{"compound": "O4 Sn3 Zn1", "system": "nanosheet", "method": "PBEsol+U", "remark": "doubtful", "ionization potential [eV]": 5.36}
{"compound": "MoNbCo4", "space_group": "F-43m", "method": "GGA-PBEsol", "heat of formation [eV/atom]": -0.09}
{"compound": "As1 Ga1 In2 Sb2", "space_group": "Imm2", "method": "PET-OMAD-S+D3(BJ) (machine-learned potential)", "atomic volume [Å^3/atom]": 29.2}
{"compound": "Nb1 S8 W3", "space_group": "Imm2", "system": "(010)-plane biaxial strain: -1%", "method": "rev-vdW-DF2", "D(E) averaged from about 0.4 eV below to about 0.4 eV above E_F [states/eV per atom]": 0.285, "strain energy E_s [meV atom⁻¹]": 3.430, "mean biaxial stress (tension positive) [GPa]": -2.862}